Simulation summary

Crystal, Space group, System, Theory, Remark, Result
TiC, Fm-3m, Ru on Ti's site, DFT (r2SCAN), -, net Bader charge of ruthenium 0.82 e; atomic magnetic moment of ruthenium 0.0 Bohr magnetons; relaxation volume ΔV_rel -1.5 Å3; minimum Ru-C distance 2.18 angstrom
AlN, -, "migration of the Mg_Al–V_Al pair, path: the lowest for long-range travel within one plane, charge -4", DFT (r2SCAN), the pair may not be bound; a rival form or path lies close; not checked against measurements, "lowest eigenvalue of the saddle-point elastic dipole tensor relative to the orientation-averaged ground state (positive for lattice expansion) -12.5 eV; intermediate principal value of the saddle-point elastic dipole tensor relative to the orientation-averaged ground state (positive = expansive) -0.8 eV; ΔP_max, largest principal elastic dipole of the transition state after subtracting the orientation-averaged ground-state dipole (positive for dilatation of the crystal) 4.5 eV"
the aqueous cleavage of the Si-Ge bond of Si(SiH3)2(OH)-GeH3 (a cluster model of SiGe) by F⁻, -, "3 further explicit waters, etchant at 1 mol/L, associative path", PBE0-D3(BJ)/SMD//B3LYP-D4, "this method missed its lab check; the change with temperature is unreliable; rough, as its top isn't a saddle; a lower path may exist; ωB97M-V's barriers for Ge and SiGe are far above those from measured etch rates", decadic logarithm of the Eyring–Polanyi rate per bond in s⁻¹ at 80 °C with etchant at 1 mol dm⁻³ 0.9
surface-fluorinated bixbyite In2O3(111) (F coverage: 3.4 atoms/nm²), -, "ligand transfer F* + Al(CH3)3 → CH3* + AlF(CH3)2, which hands CH3 to a top In atom (originally bonded to 3 O and 3 F), surface area of 1.78 nm² per cell", r2SCAN+rVV10, -, "zero-point correction to the activation barrier from the adsorbed state 0.03 eV; ΔZPE of the transition state relative to the separated reactants 0.06 eV; ZPE correction to the adsorption energy before reaction 0.03 eV; zero-point correction to ΔEr, non-interacting reactants to non-interacting products 0.01 eV"
gas-phase reaction B(OiPr)3 → BH(OiPr)2 + Me2CO, -, -, CCSD(T)//PBE0-D3(BJ), not checked against measurements, enthalpy of activation at 298 K (one step) 280.8 kJ mol⁻¹
"(0001) surface of ruthenium, initially bare, with 5.3 chlorine atoms added per square nanometer", -, "recoil ejection of Cl from the surface, outermost surface Cl, 3-fold coordinated to Ru, kicked straight out along the normal, lateral cell area 0.76 nm², 0 K", r2SCAN molecular dynamics, this method missed its lab check on differences between elements' cohesive energies, minimum recoil energy for ejection 3.96 eV; recoil threshold energy normalised by the frozen-atom removal energy 1.01
zinc-blende GaP, F-43m, interstitial Mo, DD-RSH-CAM, a lower state may be missing; this method missed its lab check on levels, emission FWHM at 300 K for electron capture in charge state +1 0.23 eV
bare Ru(0001) vs. a-HfO2 (6.7 OH/nm²), -, "initial uptake of dichlorobis(cyclopentadienyl)hafnium after the inhibitor (dimethylamino)trimethylsilane (100 Pa; a layer with a one-molecule gap in each cell wherever it stays), precursor partial pressure 10 Pa", transition-state theory on rev-vdW-DF2//r2SCAN+rVV10 (no better than guessing on published processes), "this method missed its lab check on sticking probabilities; first steps on ideal surfaces, not a film's selectivity; one patch of a glass that a learned potential made; the limits are for a further step that takes 1 s or no time; this approach missed its lab check on selectivity; uptake on HfO2 is rough; uptake on Ru(0001) is rough", "lower bound on the uptake rate on Ru(0001) relative to that on HfO2 at 150 °C, as log10 11.4; lower bound on the uptake rate on Ru(0001) relative to that on HfO2 at 250 °C, as log10 6.6; upper limit of log10 of the uptake rate on Ru(0001) over that on HfO2 at 150 °C 12.7; upper limit of log10 of the uptake rate on Ru(0001) over that on HfO2 at 250 °C 11.1"
TiAl, P4/mmm, "S migration by the interstitial mechanism, in the fastest direction, along [001], under 1 bar of S2, as if the solution stayed dilute and no compound formed", r2SCAN + harmonic transition-state theory, "not checked against measurements; run without spin, though r2SCAN would give the crystal moments", log₁₀[Φ/(atoms m⁻¹ s⁻¹)] at 100 °C -7.0; log₁₀[Φ/(atoms m⁻¹ s⁻¹)] at 400 °C 4.1; log₁₀[Φ/(atoms m⁻¹ s⁻¹)] at 800 °C 9.3
gaseous ZrCl(OH)3, -, name: chlorotrihydroxozirconium, PBE0-D3(BJ)//ωB97X-D3(BJ), not checked against measurements, ionization energy without geometry relaxation 10.72 eV
"hydroxylated monoclinic ZrO2(001), with 7.5 bridging OH per nm²", -, "etch step *Zr + *OH + HCl(g) → *Zr-Cl + H2O(g) (HCl turning OH into H2O), simulation cell of 1.07 nm²", RPBE//r2SCAN+rVV10, not checked against measurements, adsorption energy E_ads before reaction (negative = exothermic) 0.01 eV; energy of the separated products relative to the separated reactants -0.06 eV; reaction energy from separated reactants to separated products at the most favorable site found 0.07 eV; reaction energy from separated reactants to adsorbed products -0.33 eV
one Mo atom on defective free-standing monolayer 1H-MoS2 (a single V_S in the upper face) under 4% biaxial tension, -, -, r2SCAN+rVV10, not checked against measurements; the top is a crossing of two electronic states; a lower path may be missing; a trap on the path costs more to leave; leaving the opening costs more, "out-of-plane diffusion barrier across the sheet from the top side, from the landing site 1.89 eV; out-of-plane diffusion barrier across the sheet from the bottom side, from the landing site 2.14 eV"
amorphous SiO2 with 4.1 OH/nm², -, "reaction O-H* + RuO4 → O-RuO3(OH)* at a full inhibitor layer of butylphosphonic acid (bound by BuPO3H2 + OH* → PC4H10O3* + H2O; 3.4 per nm²), less one molecule per cell,, A = 1.45 nm² per cell", rev-vdW-DF2//r2SCAN+rVV10, not checked against measurements; an unconfirmed saddle; one patch of a glass that a learned potential made; the slab has a lower form, "TS energy relative to separated reactants 0.94 eV; Ea from the adsorbed state 1.39 eV; shift of the transition-state energy by the inhibitor, inhibited less uninhibited surface, each at its best site 0.23 eV"
amorphous In-Ga-Zn-O (In:Ga:Zn = 3:1:2), -, "O atom (bonded to 3 In and 1 Zn; 3.68 Å from the defect) (the lower in coupling of 2 such) at interstitial H (charge -1; as a hydroxyl; nearest metals Zn at 2.3 Å, In at 2.4 Å, In at 2.7 Å, In at 2.8 Å and In at 3.0 Å)", HSE06 on r2SCAN geometries, "such values missed their lab check; a learned potential made the glass; metals trap two of the electrons, and in HSE06 such forms are almost never as stable as charge +1; includes a lasting rearrangement of the glass", C_Q(¹⁷O) -2.89 MHz
β-phase ZrF4(100) with a single added ZrF4 unit, -, "reaction Zr* + 4 F* + 4 SiCl4(g) → ZrCl4(g) + 4 SiFCl3(g) at the added Zr atom (originally bonded to 6 F), surface area of 1.54 nm² per cell", rev-vdW-DF2//r2SCAN+rVV10, r2SCAN+rVV10 missed its lab check on which materials etch, overall ΔE per removed atom 0.31 eV
gaseous ScCl⁻, -, "doublet, anion of: scandium monochloride", ωB97X-D3(BJ), -, distance between Sc and Cl 2.422 angstrom